First-principles data

* tin on the Ni sublattice at the Σ3 (111)[1-10] symmetric tilt grain boundary in NiAl with the CsCl structure, 3.52 solute atoms/nm²: r2SCAN + Landauer transport (remark: this method missed its lab check on pure metals' clean boundaries; may not be converged) specific resistance added to the clean boundary's 0.419 fΩ m², specific resistance 1.12 fΩ m², mean electron reflection probability 54.7 %, Landauer conductance per area 0.4894 ×10¹⁵ S/m²